Computed values

rhombohedral GaPtRh2Sc4 (R-3m, no. 166)
functional: DFT-r2SCAN
interband ε2 at 0.5 eV: 92
interband ε2 at 0.75 eV: 52
interband ε2 at 1 eV: 26
interband ε2 at 1.25 eV: 14
interband ε2 at 1.5 eV: 8.9
interband ε2 at 2 eV: 6.7

SrNiZn11 (C2/m)
functional: DFT-r2SCAN
reflectivity for light of wavelength 450 nm: 68 %
reflectivity for light of wavelength 550 nm: 68 %
reflectivity for light of wavelength 633 nm: 65 %
reflectivity for light of wavelength 650 nm: 65 %

Zr4Al3C6 (P63/mmc)
functional: DFT-r2SCAN
average partial charge on zirconium by Bader partitioning: 1.98 e
average partial charge on aluminum by Bader partitioning: 2.37 e
average partial charge on carbon by Bader partitioning: -2.51 e

monoclinic AgNa5S3 (C2/c, no. 15)
functional: r2SCAN shifted to the HSE06 gap
RI (589 nm, ⊥ bc plane): 2.09
refractive index at 589 nm for light polarized along b: 2.12
nc(589 nm): 2.15

monoclinic AuCuSi2 (P2/m, no. 10)
functional: DFT-r2SCAN
shear modulus: 43.6 GPa
elastic modulus: 114 GPa
Poisson's ratio: 0.31
ρ_calc: 7.64 g/cm^3
B: 78.7 GPa
universal anisotropy index A^U: 3.4

orthorhombic ZnCaK2As2 (Ibam, no. 72)
functional: r2SCAN+rVV10
convex hull distance ΔE_hull: 37 meV/atom
cohesive energy per atom: 2.76 eV per atom
ρ_calc: 3.30 g/cm^3

Rb5GdCr4O16 (P2/m)
functional: DFT-r2SCAN
Vzz at the Gd nucleus: -22.0 ×10²¹ V/m²
(Vxx − Vyy)/Vzz at the Gd site: 0.18
abs(CQ) for Gd: 674 MHz
highest pure quadrupole resonance frequency of gadolinium: 339 MHz

RbKVCl6 (C2)
functional: r2SCAN+U+rVV10 shifted to the HSE06 gap
refractive index n (λ → ∞): 1.75
electronic dielectric constant: 3.07
index of refraction n for 589 nm light: 1.84
Δn(λ → ∞): 0.033
double refraction for 589 nm light: 0.056
direct-transition absorption onset at α = 1 × 10⁴ cm⁻¹: 2.67 eV

pyrochlore Ti2Ce2O7
functional: r2SCAN+U
m(Ce): 0.91 Bohr magnetons

orthorhombic PuAuKSe3 (Cmcm, no. 63)
functional: r2SCAN+rVV10
ΔEf: -1.26 eV per atom

La2RhAg2 (C2/m)
functional: DFT-r2SCAN
interband ε2 at 0.5 eV: 69
interband ε2 at 0.75 eV: 41
interband ε2 at 1 eV: 26
interband ε2 at 1.25 eV: 22
interband ε2 at 1.5 eV: 21
interband ε2 at 2 eV: 15

rhombohedral Y4Se2S (R-3m, no. 166)
functional: r2SCAN+rVV10
spectral extent of optical hyperbolicity: 0.00 eV
mean imaginary dielectric constant ε₂ due to interband transitions at wavelengths of 800 to 2500 nm: 28

hexagonal InMgY (P63/mmc, no. 194)
functional: DFT-r2SCAN
atomic volume: 25.1 Å3/atom

Nb2RhAu2 (Immm)
functional: DFT-r2SCAN
4d orbital population per Nb atom (occupied states): 4.3
normalized first moment of the occupied Nb 4d projected density of states about EF: -2.28 eV
4d orbital population per Rh atom (occupied states): 8.2
normalized first moment of the occupied Rh 4d projected density of states about EF: -2.88 eV
5d orbital population per Au atom (occupied states): 9.6
normalized first moment of the occupied Au 5d projected density of states about EF: -5.13 eV

rhombohedral SnSc2NiO6 (R3, no. 146)
functional: r2SCAN+U shifted to the HSE06 gap
index of refraction at 589 nm for light polarized perpendicular to the c-axis: 2.07
nc(589 nm): 2.02

Cu4Te3S (Pmn21)
functional: DFT-r2SCAN
dNN(Cu–S): 2.22 Å
dNN(Cu–Te): 2.53 Å

monoclinic Os3PaRb2O12 (C2, no. 5)
functional: DFT-r2SCAN
absolute value of the spin moment μS at the Os site (SOC included): 0.59 Bohr magnetons

tetragonal Mn2Sr3O6 (I4/mmm, no. 139)
functional: r2SCAN+U
theoretical direct-gap volume deformation potential aV: -0.38 eV
normalized volume derivative of the magnetic moment, (V/M)(dM/dV): 0.26
B: 126 GPa

hexagonal Ga2CoTi6 (P-62m, no. 189)
functional: DFT-r2SCAN
average Bader volume of Ti: 12.7 Å3
average Bader volume of Co: 20.6 Å3
average Bader volume of Ga: 23.0 Å3

tetragonal Pd3Co4 (I4/mmm, no. 139)
functional: DFT-r2SCAN
g(EF): 0.77 per eV per atom

hexagonal Al3IrNi2Zr3 (P-62m, no. 189)
functional: DFT-r2SCAN
total DOS at the Fermi energy calculated with SOC: 0.66 per eV per atom
cohesion energy calculated with SO coupling: 5.53 eV per atom

monoclinic Mg2Ca7N6 (C2/m, no. 12)
functional: DFT-r2SCAN
electron density-of-states effective mass: 0.32 m_0
conduction-band effective DOS at 300 K: 4.5e+18 cm^-3
spacing of the two lowest CBs: 1.40 eV
hole eff. mass: 3.0 m_0
valence-band density-of-states effective mass: 4.1 m_0
effective valence band density of states (300 K): 2.1e+20 cm^-3

tetragonal CoFe4Zr5 (P4/mmm, no. 123)
functional: DFT-r2SCAN
shear modulus: 57.2 GPa
elastic modulus: 150 GPa
Poisson's ratio: 0.31
ρ_calc: 7.57 g/cm^3
B: 132 GPa
universal anisotropy index A^U: 0.69

Na3DyBr6 (R3)
functional: r2SCAN+rVV10
ΔEf: -1.93 eV per atom